Q: What does r2SCAN give for Pd migration by the vacancy mechanism in MoP [P-6m2] (on Mo's site, paired with a vacancy of Mo) (remark: not checked against measurements; a structure wasn't relaxed in its final electronic state)?
A: The Eb(solute–vacancy), with Eb > 0 for attraction is 0.23 eV.

Q: What does r²SCAN-D4//ωB97X-D3(BJ) give for the gas-phase dissociation Y(NH2)(NMe2)2 → Y(NMe2)2 + NH2 (remark: not checked against measurements)?
A: The bond strength (BDE, 0 K) is 3.93 eV.

Q: What does HSE06 on r²SCAN geometries give for an In atom (bonded to 5 O; to 6 O without the defect; 3.68 Å from the defect) at interstitial H (charge -1; as a hydroxyl; nearest metals In at 2.4 Å, Ga at 2.4 Å, Ga at 2.5 Å, Ga at 2.8 Å and Ga at 3.1 Å) in non-crystalline In-Ga oxide of metal composition In:Ga = 1:1 (remark: such values missed their lab check, which had only other elements; a learned potential made the glass; it may ionize in a larger cell; metals trap two of the electrons, and in HSE06 such forms are almost never as stable as charge +1)?
A: The C_Q (e²qQ/h) of ¹¹⁵In is -263 MHz.

Task: estimate the r²SCAN+rVV10 result for the removal of one surface atom as TiBr(g) on C54-type TiSi2(001), clean and reconstructed, after Br adsorption at 3.8 nm⁻² (1.57 nm² cell) (remark: not checked against measurements; a rebuilt layer, which a real surface needn't reach; an upper bound).
Answer: energy of removal at the most favourable site found, using surface ligands where any are needed 5.94 eV

Q: What does r²SCAN+rVV10 give for GaAs(110) slab, initially bare, with Br surface coverage of 4.4 atoms per square nanometre (1.35 nm² cell) (remark: a rebuilt layer, which a real surface needn't reach; from a provisional projection)?
A: The initial mean ICOHP of intact Ga–As backbonds, surface Ga later bonded to 1 added Br is -5.17 eV and the mean ICOHP of remaining gallium–arsenic back bonds after the modification at surface Ga attached to 1 added Br is -4.79 eV.

Q: What does HSE06 ΔSCF on r²SCAN+rVV10 geometries give for a surface O atom (bonded to 2 Hf, and to Mg of the adsorbate; level with the adsorbate-free surface's top heavy atom) beside intact adsorbed MgCp2 on bare (-111) surface of monoclinic HfO2 (coverage 0.76 per nm²) (remark: its lab check passed, but had no case like this; partly dissociated, with a bond stretched by over 18%)?
A: The O 1s BE (vs. E_vac of the adsorbate-free surface, one-point calibration to experiment) is 534.89 eV and the binding energy offset of the oxygen 1s photoemission peak from the substrate's own peak is -0.59 eV.

Task: estimate the PBEsol on rescaled r²SCAN geometries result for F in an interstitial position in molybdenum carbide (MoC) [P-6m2] (another low site, F takes a site of C and pushes that atom out, F next to 6 Mo and 3 C, host C displaced off the lattice sites, 0.43 Å from the nearest ideal C site) (remark: not checked against measurements).
Answer: energy relative to the most stable r2SCAN site (F with 3 Mo and 6 C neighbors) excluding zero-point energy -0.16 eV

Task: estimate the HSE06 ΔSCF on r²SCAN+rVV10 geometries result for a surface Al atom (bonded to 3 N, and to F of the adsorbate; 1.8 Å below the adsorbate-free surface's top heavy atom) beside intact adsorbed HF on AlN(0001), with three F for every four top Al atoms (coverage 1.00 per nm²) (remark: its lab check passed, but had no case like this; the slab has an unscreened polarization field; partly dissociated, with a bond stretched by over 18%; the slab's own field lowers the top's lines by roughly 0.55 eV against the substrate's; its calibration, in a metal, may not carry over; a bond of the surface opens).
Answer: Al 2p3/2 BE (vs. E_vac of the adsorbate-free surface, one-point calibration to experiment) 80.49 eV

Task: estimate the ωB97M-V//ωB97X-D3(BJ) result for the gas-phase dissociative electron attachment e⁻ + La(NH2)(OiPr)2 → La(OiPr)2 + NH2⁻ (remark: not checked against measurements).
Answer: thermochemical threshold at 0 K 3.25 eV

Task: estimate the r²SCAN on r²SCAN+rVV10 geometries result for a B atom (in BH3; bonded to 3 H, and to C and Si of the surface) of reacted BH3 (turned into CH6B (with CH3 from the slab, on Si)) on α-cristobalite SiO2(101) surface with 2.4 OSi(CH3)3 and 2.4 OH groups per nm² (coverage 0.61 per nm²) (remark: one of several forms of this termination; other products may be lower).
Answer: ground-state Bader charge of B 1.78 e, atoms-in-molecules (AIM) charge on B with the core vacancy present and its charge counted -0.02 e and Bader electrons gained by the adsorbate upon core-hole creation (overestimates the charge transfer) 1.00

Q: What does r²SCAN+rVV10 give for a perovskite (SrTiO3)_8 cell with 1 O missing and Na occupying 2 of the Sr positions (lowest arrangement found, stress-free, space group P1) (remark: not checked against measurements; its symmetry isn't settled)?
A: The fractional contribution of oxygen to the valence band edge is 0.99 and the Ti contribution to the conduction band minimum is 0.94.

Task: estimate the PBEsol on r²SCAN geometries result for a substitutional Au impurity in Os [P63/mmc] (remark: not checked against measurements).
Answer: solution energy of Au relative to bulk Au 2.04 eV

Task: estimate the PBE0-D3(BJ)/SMD//B3LYP-D4 result for the aqueous oxidation of the Si-Si bond of Si(OH)3-SiH2SiH3 (a cluster model of silicon) by HO2⁻ (3 further explicit waters, etchant at 1 mol/L, multistep oxidation) (remark: this method missed its lab check; the change with temperature is unreliable).
Answer: log10 k (Eyring, per bond, k in s⁻¹, 80 °C, 1 M etchant) 6.5

Q: What does r²SCAN-D4//ωB97X-D3(BJ) give for the pre-reaction complex of the gas-phase oxidative addition Ru(PF3)4 + HCl → RuHCl(PF3)4 (singlet) (remark: not checked against measurements)?
A: The ΔH_298 with respect to the isolated reactants is -46.0 kJ mol⁻¹.

Task: estimate the HISS result for an O vacancy defect complexed with a C-on-Al substitution in corundum (Al2O3) (net spin 0 μB at charge +1 and 1 μB at charge 0, in a metastable form at charge +1) (remark: it has rearranged away from the named sites; one charge is never the lowest (negative U); this method missed its lab check).
Answer: trap level Et − Ev (+1/0) 4.57 eV and trap depth Ec − Et (+1/0) 4.88 eV

Q: What does TASK on r²SCAN geometries give for P6_3mc InN with a substitutional Te_N concentration of 8.9×10²⁰ cm⁻³ (2.78% of N sites) (periodic array of neutral dopants, at the undoped r2SCAN lattice, no spin-orbit coupling) (remark: not checked against measurements)?
A: The εF − εc is 1.522 eV.